Calculated properties

Calculations on Sr3GeH2 in Cmcm with PET-OMat-S (machine-learned potential) yield a lowest zone-centre optic mode frequency (negative when imaginary) of 51.37 cm-1.

Calculations on Ti2Ni3 in Cmcm with MACE-MPA-0 (machine-learned potential) (remark: without LO-TO splitting) yield a top zone-centre optical mode of 234 cm-1.